* HBr + InCl2(NH2)(H2O) → NH3 + InBrCl2(H2O) (in water), undissociated species, c = 1 mol/L, pure H2O as implicit solvent only: LC-ωPBE-D3(BJ)/SMD//B3LYP-D4 (remark: checked against only a few measurements) free energy of reaction ΔGr (T = 25 °C) -44.8 kJ/mol